Ge4SSe3 [Pm], [010] axis strained uniaxially by +2% by GW (G0W0@PBE) → calculated min. direct gap 1.404 eV
Cd7S6Te [R-3m] by DFT (PBEsol) → D(E) averaged from about 0.4 eV below to about 0.4 eV above EF 0.122 states/eV per atom
WO3 [P-421m], -2.4% uniaxial strain along [001] by DFT (PBEsol) → strain energy per atom 3.445 meV atom⁻¹, stress along the uniaxial loading direction (positive for tension) -0.024 GPa
PtN2 (platinum nitride) [Pa-3], under biaxial strain of -0.5% in the (111) plane by HSE06 hybrid DFT → volume per atom 9 Å³ per atom
CsGaBr6 (cesium gallium bromide) [P1] by HSEsol → calculated min. direct gap 3.473 eV
MgCd3SeTe3 [P3m1] by PET-MAD-S 1.6 (machine-learned potential) → volume per atom 33 Å³ per atom
Ru3Al2Si [Cmmm], +1.5% biaxial strain in the (100) plane by r2SCAN meta-GGA → lattice parameter a 4.141 Å, lattice parameter b 12.70 Å, cell parameter along the c axis 2.996 Å, volumetric mass density 8.118 g/cc, mean distance to the closest neighbouring atom 2.540 Å, smallest first-neighbour distance of silicon 2.522 Å
orthorhombic FeB4, (001) in-plane biaxial strain of +3%, no out-of-plane cell relaxation by M11-L → D(E) averaged from about 0.2 eV below to about 0.2 eV above EF 0.354 states/eV per atom
MgGaF5 (magnesium gallium fluoride) [C2/c], under biaxial strain of -1.2% in the (100) plane by HSE06 hybrid DFT → calculated min. direct gap 7.879 eV, orientationally averaged effective hole mass (harmonic average) 3.631 m0, strain energy per atom 2.822 meV atom⁻¹, mean in-plane stress σ∥ (positive = tensile) -2.584 GPa
CsFe2P2 (cesium iron phosphide) [I4/mmm], in the unit cell of CsFe2As2 by r2SCAN meta-GGA → D(E) averaged from about 0.2 eV below to about 0.2 eV above EF 0.662 states/eV per atom, spin polarization P close to the Fermi level -71.30 %
ZrCrAl6 intermetallic [P4/mmm] by r2SCAN meta-GGA (remark: doubtful) → elastic stiffness coefficient c44 96.84 GPa, μ_orb of the most magnetic element -0.004 μB, VRH Poisson's ratio 0.167, polycrystalline longitudinal sound velocity 7.582 km s⁻¹, shear sound speed (polycrystalline) 4.793 km s⁻¹, elastic Debye temperature θD 622.1 K
Sc2YBN4 [Pmmm] by r2SCAN meta-GGA (remark: without LO-TO splitting) → highest phonon wavenumber at q = 0 (without LO–TO splitting) 740 cm⁻¹
URhIn intermetallic [P-62m] by DFT (PBEsol) → volume per atom 20 Å³ per atom
Zr2Si (zirconium silicide) [Pnma] by r2SCAN meta-GGA → D(E) averaged from about 0.4 eV below to about 0.4 eV above EF 0.877 states/eV per atom
C12H16CdN2S8 [C2/m] by HSE06+D3(BJ) (remark: doubtful: it includes the strain energy of another functional's geometry) → ΔHf 0.0 eV per atom
BiCs4SbO5 [Cm] by HSE06+BSE → median optical transition energy 6.971 eV
FrCrSe2 (francium chromium selenide) [R-3m] by PBEsol+SOC → magnetization M 0.8 μ_B/atom
HfWTi2Si4 (hafnium tungsten titanium silicide) [Pmm2], pressurized to 6 GPa by r2SCAN meta-GGA → D(E) averaged from about 0.2 eV below to about 0.2 eV above EF 0.407 states/eV per atom
okayamalite (Ca2B2SiO7), [100] axis strained uniaxially by +2% by DFT (PBEsol) → calculated energy band gap 5.7 eV
Mg2Co2Ga intermetallic [Immm], in the unit cell of Mg2Pd2Ga by DFT (PBEsol) → magnetization M 0.2 μ_B/atom
ZrRu5Si4 (zirconium ruthenium silicide) [P4/mmm] by HSE06 hybrid DFT → calculated energy band gap 0.0 eV
Ta2Na2Se3S [P3m1], under biaxial strain of -2% in the (0001) plane by B1WC (remark: doubtful: the k-points may have missed a band edge, or a crossing of bands) → calculated min. direct gap 1.981 eV
BiMoN2 (bismuth molybdenum nitride) [R-3m] by PBEsol+DMFT → largest persistent d-electron local moment in the paramagnet 0.238 μB, largest instantaneous d-shell magnetic moment 1.713 μB, quasiparticle mass enhancement 1.145
Pb3Sn3S2Te4 [Pm], [100] axis strained uniaxially by +1% by DFT-LDA (remark: doubtful: the gap is so narrow that the bands may be crossed or inverted) → calculated energy band gap 0.0 eV
Cd3HgSe4 (cadmium mercury selenide) [Pm], under biaxial strain of -3.6% in the (100) plane by PET-MAD-S 1.6 (machine-learned potential) → volume per atom 28 Å³ per atom
α-Ga4GeO8 [C2/m], -1.5% uniaxial strain along [010] by DFT (PBEsol) → calculated min. direct gap 2.338 eV
Pt3Zr3Ge2Si [P-62m] by r2SCAN meta-GGA → ΔHf -1.1 eV per atom
InAlS2 [Ima2] by HSE06 hybrid DFT → calculated min. direct gap 1.984 eV
Pb2SBr2 [R-3m] by DFT-LDA (remark: doubtful: it includes the strain energy of another functional's geometry) → ΔHf -0.9 eV per atom
Zr5Zn2C3 (zirconium zinc carbide) [R-3m] by vdW-DF3-opt1 (remark: doubtful: it includes the strain energy of another functional's geometry) → ΔHf -0.7 eV per atom
Hf3ZrS8 (hafnium zirconium sulfide) [R-3m] by rev-vdW-DF2 → ΔHf -1.7 eV per atom
Zr2CoPtSi2 (zirconium cobalt platinum silicide) [C2/m] by PET-OMat-S (machine-learned potential) → volume per atom 16 Å³ per atom